First-principles data

Within DFT-PBE, a (010) slab of HfTaNbC3 in #44 (4.5 Å thick layer) (remark: doubtful: it includes the strain energy of another functional's geometry) is found to have a surface energy σ of 1.78 J/m².
ZrSiO4 in #119 was studied in DFT-PBE, where its calculated minimum direct band gap equals 3.403 eV.
Al3P2As in #44 was studied in revPBE+D3(BJ) (remark: doubtful), where its effective mass of electrons equals 0.32 m_e.
Al_i^0 in BaAl4 in #139 (supercell size: 25 atoms, chemical potential limit: Ba-rich) was studied in DFT-PBEsol, where its formation energy equals 2.98 eV.
ordered CuI0.5Cl0.5 in #115 was studied in DFT-PBEsol (remark: doubtful: differences from other cells or methods may come from unequal k-meshes, smearings or other settings), where its static dielectric constant ε0 equals 8.4.
Within vdW-DF2, Ge_Zn^0 in ordered Zn2Ge0.5Si0.5O4 in #82 (28-atom simulation cell, with respect to the elemental phases) (remark: doubtful: it includes the strain energy of another functional's geometry) is found to have a formation energy of 2.50 eV.
A (100) slab of HfNb3Ti2C6 in #12 (13.3 Å thick layer) was studied in PET-OMat-S (machine-learned potential), where its surface energy σ equals 1.48 J/m².
ordered Sr0.5Ca1.5HgSn in #115 was studied in PET-MAD-S 1.6 (machine-learned potential), where its K0 equals 41 GPa.
The (001) surface of PtPb4 in Ccce (6.7 Å film) was studied in optB88-vdW, where its surface energy σ equals 0.54 J/m².
B2 RuGa in #221 was studied in DFT-r2SCAN, where its density of electronic states g(E) within roughly 0.4 eV on either side of the Fermi level equals 0.739 states/eV per atom.
A (100) slab of Cr3B4 in #71 (5.8 Å thick layer) was studied in DFT-PBEsol (remark: doubtful), where its mean nearest-neighbour (NN) spacing equals 1.888 Å, its slab thickness d between the centres of the outermost atoms equals 4.587 Å and its smallest interatomic separation equals 1.712 Å.
Within WC, the (010) surface of Ti2TaMo3 in Cmmm (6.9 Å film) is found to have a density of electronic states g(E) within roughly 0.2 eV on either side of the Fermi level of 1.154 states/eV per atom.
Within DFT-HSE06, a (110) slab of CsCl-type CsI in #221 (15.9 Å thick layer) is found to have an electron affinity of 1.19 eV. Experiment gives CsI (Pm-3m) an electron affinity of 0.1 eV.
A neutral Cd vacancy in Cd2SnO4 in Fd-3m (28-atom cell) was studied in DFT-r2SCAN, where its mean outward NN displacement Δr around the defect equals 0.141 Å and its maximum host-atom displacement equals 0.187 Å.
Within PBE+D3(BJ), a free-standing 2D crystal of Hf2ZrS3Se3 in #8 (3 monolayers) is found to have a cleavage energy Ecl of 0.44 J/m².
V_Mo^0 in ordered W0.5Mo0.5S1.5Se0.5 in #156 (cell size N_atoms = 24) was studied in DFT-PBE (remark: doubtful: the moment doesn't fit the electron count, so bands are partly filled on this k-mesh), where its M_tot per cell equals 1.097 μB and its largest single-site spin moment (m_max) equals 0.165 μB.